| Compound | System | Functional | Shortest Co–O interatomic distance [Å] |
|---|---|---|---|
| gaseous Co(OAc)2⁻ | triplet, rearranged, anion of: bis(acetato)cobalt | ωB97X-D3(BJ) | 1.925 |